r²SCAN+SOC gives rhombohedral YGa2AlN4 (#160) (remark: doubtful: it includes the strain energy of another functional's geometry) an E_f of -0.77 eV per atom.
PBEsol gives NaInClI (P4/mmm) an E_f of -1.07 eV per atom.
r2SCAN predicts that Ba2TiNbO6 (Fm-3m) (remark: doubtful: it includes the strain energy of another functional's geometry) has an E_f of -3.30 eV per atom.
r2SCAN gives LiCr4Co3O12 (Im-3) a max. atomic spin moment ms of 2.590 μ_B.
PBEsol gives FeNi3B4 (Pm) (+3.6% shear strain between [010] and [001]) a DOS at EF of 0.431 states/eV per atom, an electron spin polarization in an energy window around EF of -8.16 %, a max. atomic spin moment ms of 0.562 μ_B, an energy difference ΔE with respect to the unstrained lattice of 5.034 meV per atom and a tangential stress of 5.735 GPa.
PBEsol gives tetragonal ordered Hf0.5Zr0.5O2 (#115) (under an applied pressure of 9 GPa) a calculated minimum direct band gap of 4.397 eV.
PBE+D3(BJ) predicts that rhombohedral AuAlNCl (#160) (fixed AgAlNCl cell) has a calculated band gap Eg of 0.00 eV.
PET-OMat-S (machine-learned potential) gives cubic strontium molybdate(IV) (#221) an atomic volume of 13.4 Å3/atom.
SevenNet-0 (machine-learned potential) gives tetragonal LiBGeO4 (#82) ((001)-plane biaxial strain: +1.2%) an energy difference ΔE with respect to the unstrained lattice of 1.128 meV per atom and a mean in-plane normal stress in the tension-positive convention of 1.443 GPa.
PBE predicts that monoclinic Ta4CoNi3Si4 (#6) has an E_f of -0.69 eV per atom.
PBEsol+D3 predicts that trigonal magnesium germanium arsenide (#156) has a near-Fermi-level density of states (DOS, window half-width ≈ 0.2 eV) of 0.275 states/eV per atom and a Fermi velocity averaged over the Fermi surface of 2.918 10⁵ m/s.
PBE gives a nanosheet of BiSbSeTe2 (under an in-plane biaxial strain of -1%) a VBM depth below vacuum of 5.15 eV.
r2SCAN predicts that monoclinic ordered Ge0.25Si0.75O2 (#5) (remark: doubtful: it includes the strain energy of another functional's geometry) has an E_f of -2.70 eV per atom.
PET-OMat-S+D3(BJ) (machine-learned potential) predicts that Hg5S2Se2Te (R3m) has an elastic stiffness constant C44 of 10.03 GPa.
PBE gives CuSnZn2O4 (C2/m) (-0.75% biaxial strain in the (001) plane) a d_max from Sn to its first coordination shell of 2.130 Å and a strain perpendicular to the (001) plane of 0.559 %.
rigid-ion Morse (force field) predicts that MgZnO2 (Cm) (+3% shear strain between [100] and [010]) has an energy difference ΔE with respect to the unstrained lattice of 1.339 meV per atom and a tangential stress of 1.210 GPa.